DFT results

At the DFT (LDA) level, Ni2GeSi in Pmc21 (remark: doubtful: it includes the strain energy of another functional's geometry) shows a ΔH<sub>f</sub> of -0.5 eV atom⁻¹. According to DFT (PBEsol), Mn<sub>4</sub>OsGa in C2/m, #12 (remark: doubtful) has a ΔH<sub>f</sub> of 0.0 eV atom⁻¹. At the optB88-vdW level, W2TiS6 in P-6m2 (remark: doubtful: it includes the strain energy of another functional's geometry) shows a ΔH<sub>f</sub> of -1.1 eV atom⁻¹. At the vdW-DF-cx level, Ba<sub>3</sub>GaAlSn<sub>2</sub> in Imm2, #44 (remark: doubtful: it includes the strain energy of another functional's geometry) shows a ΔH<sub>f</sub> of -0.6 eV atom⁻¹. At the mBEEF level, Sn<sub>3</sub>Ge<sub>2</sub>Si<sub>3</sub> in P3m1, #156 (remark: doubtful: it includes the strain energy of another functional's geometry) shows a ΔH<sub>f</sub> of 0.2 eV atom⁻¹. At the DFT (r2SCAN) level, AlBiS in Pnma, #62 shows a ΔH<sub>f</sub> of -0.6 eV atom⁻¹. According to DFT (r2SCAN), RhRu<sub>6</sub> in R-3m, #166 has a ΔH<sub>f</sub> of 0.1 eV atom⁻¹. According to SevenNet-l3i5 (machine-learned potential), Ir<sub>3</sub>Sn<sub>7</sub> in Im-3m, #229 has a ΔH<sub>f</sub> of -0.3 eV atom⁻¹. At the DFT (PBEsol) level, Al<sub>4</sub>N<sub>2</sub>PSb in Amm2, #38 shows a ΔH<sub>f</sub> of -0.5 eV atom⁻¹. According to SG4, MgBeSnPbP4 in Aem2 has a ΔH<sub>f</sub> of -0.1 eV atom⁻¹. At the rev-vdW-DF2 level, K<sub>2</sub>CuAgHf<sub>2</sub>S<sub>6</sub> in Amm2, #38 shows a ΔH<sub>f</sub> of -1.3 eV atom⁻¹. At the TM level, HfTi4W5 in P4/mmm shows a ΔH<sub>f</sub> of 0.1 eV atom⁻¹. At the r²SCAN+D3(BJ) level, C26H20N2O4S4 in C2/c shows a ΔH<sub>f</sub> of -0.2 eV atom⁻¹. At the MACE-MPA-0 (machine-learned potential) level, Mg2LuTaO6 in R3 shows a ΔH<sub>f</sub> of -3.2 eV atom⁻¹. At the DFT (r2SCAN) level, Ir<sub>2</sub>PdSi<sub>2</sub> in P4/mbm, #127 shows a ΔH<sub>f</sub> of -0.6 eV atom⁻¹. At the DFT (r2SCAN) level, UCo<sub>4</sub>In in F-43m, #216 (remark: doubtful) shows a ΔH<sub>f</sub> of 0.0 eV atom⁻¹.